Calculated properties

Formula, Symmetry, Theory, Static dielectric constant
tetragonal MgAt₂, I4̄2d, DFT (PBEsol), 6.3